Computed values

Calculations on silicon incorporated on the lanthanum sublattice complexed with nitrogen incorporated on the oxygen sublattice in A-lanthanum oxide (-1 charge state, spin-1/2, at the O site with 4 La neighbors at an average distance of 2.39 Å, near-C1 symmetry) with DD-PBE0 on HSE06 geometries (remark: this charge is never the stable one; the cell is far too small for this state) yield a total lanthanum spin population of 0.54 electrons, a total nitrogen spin population of 0.00 electrons, a total oxygen spin population of 0.45 electrons and a total silicon spin population of 0.00 electrons.